Task: estimate the rev-vdW-DF2 result for a neutral Mo-on-Te antisite (next to 3 Mo) in WMoSe2Te2 [P3m1] (24-atom cell).
Answer: mean outward shift of the defect site's first shell of neighbours -0.093 Å and largest shift of a host atom 0.108 Å

Task: estimate the PBEsol result for monoclinic Li₆VPO₈ [Pm, #6].
Answer: mean distance from V to its 4 nearest neighbours 1.716 Å and mean distance from P to its 4 nearest neighbours 1.556 Å